Mg2Zn8Se8TeS (C2) was studied in HSE06, where its mean bond length at the Te site for 4-fold coordination equals 2.612 Å and its mean bond length at the S site for 4-fold coordination equals 2.380 Å.
Cd4SeTe2S (Pm) was studied in r²SCAN, where its mean bond length at the Te site for 4-fold coordination equals 2.800 Å and its mean bond length at the S site for 4-fold coordination equals 2.612 Å.